Crystal; Space group; Case; Theory; Remark; Result
Ba2SrB2O6; C2/m; neutral Ba vacancy, 33-atom cell, from the pure elements; r2SCAN+D4; doubtful: it includes the strain energy of another functional's geometry; E_form 8.66 eV
monoclinic Ti2Mo6CN3; C2; neutral interstitial oxygen atom, vs. pure elements, 36 atoms/cell; r2SCAN meta-GGA; -; E_form -2.54 eV
monoclinic In7GaSe8; Cm; 2D slab, 2 layers thick; N12; doubtful; EA 4.24 eV
monoclinic HfTiTe4; P2/m; 2D slab, 2 layers thick; optB88-vdW; -; density of states within about 0.2 eV of the Fermi energy 0.312 states/eV per atom